Simulation summary

Nb on CdZnTe2(110); r2SCAN with HSE06 band edges (remark: this method failed a lab check: a barrier's change between two contacts on one III–V crystal; this method failed a lab check: a barrier's change between two nitrides or other such compounds on Si or Ge); n-SBH 0.45 eV; p-SBH 1.03 eV
monolayer GeS on TaS2; r2SCAN+rVV10 with HSE06 band edges (remark: this method failed a lab check: a barrier's change between two contacts, against spectra); n-SBH 2.178 eV; p-SBH 0.221 eV
monoclinic TaAs2(20-1)/hexagonal CuAlO2(10-10); r2SCAN+rVV10 with HSE06 band edges (remark: this method failed a lab check: a barrier's change between two metals on one substrate); n-SBH 1.38 eV; p-SBH 2.13 eV
monolayer MoSe2 on In(001); r2SCAN+rVV10 with HSE06 band edges (remark: this method failed a lab check: a barrier's change between two contacts, against spectra); n-SBH 0.54 eV; p-SBH 1.265 eV
Ni(111)/corundum-type Ga2O3(0001) stack; r2SCAN+rVV10 with HSE06 band edges; n-SBH 2.01 eV; vs measured: Ni on Ga2O3 (β): Schottky barrier for electrons = 1.07 eV (film, 298 K, Ni/Au contact on Si-doped epitaxial layer)
Ru(0001) on CaWO4(112) (scheelite structure); r2SCAN+rVV10 with HSE06 band edges; n-SBH 1.35 eV
Ir(111)/YTaO4(010) stack; r2SCAN+rVV10 with HSE06 band edges; n-SBH 1.61 eV
Hf0.7Y0.3O1.85/GaN stack; r2SCAN with hybrid band edges (remark: a learned potential made the glass; this method failed a lab check: barrier for electrons); conduction band offset (Hf0.7Y0.3O1.85 minus GaN) 1.862 eV
EuSi2 deposited on BP(001); r2SCAN with HSE06 band edges (remark: this method failed a lab check: a barrier's change between two contacts on one III–V crystal; this method failed a lab check: a barrier's change between two nitrides or other such compounds on Si or Ge); n-SBH 1.31 eV; p-SBH 0.64 eV
orthorhombic Y4C5(010)/hexagonal WS2(0001); r2SCAN+rVV10 with HSE06 band edges (remark: this method failed a lab check: a barrier's change between two metals on one substrate); n-SBH 0.49 eV; p-SBH 1.01 eV
Ni3Si deposited on InAlAs2(001); r2SCAN with HSE06 band edges (remark: this method failed its lab check); n-SBH 0.54 eV; p-SBH 0.82 eV
cubic Mo3Ge(111)/trigonal HfS2(0001); r2SCAN+rVV10 with HSE06 band edges (remark: this method failed a lab check: a barrier's change between two metals on one substrate); n-SBH 0.24 eV; p-SBH 1.60 eV
cubic YH2(110)/monoclinic As2Te3(001); r2SCAN+rVV10 with HSE06 band edges (remark: this method failed a lab check: a barrier's change between two metals on one substrate); n-SBH -0.07 eV; p-SBH 0.74 eV
Pt5Ga3 deposited on AlN(10-10); r2SCAN with HSE06 band edges (remark: this method failed its lab check); n-SBH 2.99 eV; p-SBH 2.62 eV
ErSi on Si(110), with segregated In; r2SCAN with HSE06 band edges (remark: this method failed its lab check; 4f levels left out); n-SBH 0.55 eV; p-SBH 0.57 eV
LaPd5 deposited on α-Ga2O3(0001); r2SCAN with HSE06 band edges (remark: this method failed its lab check); n-SBH 1.26 eV; p-SBH 3.36 eV